DFT results

* SnCdCu₂SeTe₃ (Cm), tellurium-site phosphorus (site 2 of 2), with 8.33% phosphorus: GGA-PBEsol electronic density of states near the Fermi level (within about 0.4 eV) 0.276 states/eV per atom
* IrMgP (Pnma), neutral missing phosphorus atom, cell size N_atoms = 24: GGA-PBEsol electronic density of states near the Fermi level (within about 0.4 eV) 0.273 states/eV per atom
* Al₂PtCo₂IrTi₂ (P4̄m2): N12 (remark: doubtful: the average over energy may be far from the value at the Fermi level itself, and can even change the other way) electronic density of states near the Fermi level (within about 0.4 eV) 0.631 states/eV per atom
* BaPd2Al (R-3m), Pb substituting for Al, 1 in 8: HISS electronic density of states near the Fermi level (within about 0.4 eV) 0.424 states/eV per atom
* AlCu₂Pt (C2/m): r2SCAN meta-GGA electronic density of states near the Fermi level (within about 0.4 eV) 0.293 states/eV per atom
* In₃VMg₂S₈ (R3̄m), neutral magnesium antisite on the indium site, cell size N_atoms = 28: DFT-LDA electronic density of states near the Fermi level (within about 0.4 eV) 0.270 states/eV per atom, spin polarisation near the Fermi level 97.53 %, M_tot per cell 3 μB, highest spin moment of any atom 1.780 μB
* Sn₆Cu₄AuCo (P3̄m1): r2SCAN meta-GGA electronic density of states near the Fermi level (within about 0.4 eV) 0.401 states/eV per atom, VRH shear modulus G 42.01 GPa, E_Hill 110.1 GPa, elastic stiffness constant C11 140.2 GPa, elastic stiffness constant C12 80.25 GPa, elastic stiffness constant C13 69.53 GPa
* MAX-phase InZr₂N, nitrogen-site phosphorus, with 12.5% phosphorus: rMS-RPBEl electronic density of states near the Fermi level (within about 0.4 eV) 0.405 states/eV per atom
* Ca4Pd3Sb8 (P-4m2), Cd substituting for Pd (site 2 of 3), 1 in 6: GGA-PBEsol electronic density of states near the Fermi level (within about 0.4 eV) 0.576 states/eV per atom
* NbTi₄CN₄ (R3̄m): r²SCAN+SOC electronic density of states near the Fermi level (within about 0.4 eV) 0.370 states/eV per atom
* fluorite-type Al₂Pt: SG4 electronic density of states near the Fermi level (within about 0.4 eV) 0.387 states/eV per atom
* Ga₂In₅Sb₇ (F222), indium-site mercury (site 3 of 3), 1 of 15 replaced: v2-sregTM electronic density of states near the Fermi level (within about 0.4 eV) 0.419 states/eV per atom
* LaMg₈Ca₃ (R3m), neutral magnesium antisite on the lanthanum site, cell size N_atoms = 48: GGA-PBEsol electronic density of states near the Fermi level (within about 0.4 eV) 0.729 states/eV per atom
* IrAl3 (P63/mmc), Sn substituting for Ir, 5.56% Sn: GGA-PBEsol electronic density of states near the Fermi level (within about 0.4 eV) 0.248 states/eV per atom
* Al₄CuNi₃ (Pmmm), aluminum-site zinc (next to 8 Ni), 1 of 16 replaced: GGA-PBEsol electronic density of states near the Fermi level (within about 0.4 eV) 0.346 states/eV per atom
* Ta₂Te₃, nanosheet: r²SCAN+SOC (remark: doubtful) electronic density of states near the Fermi level (within about 0.4 eV) 0.354 states/eV per atom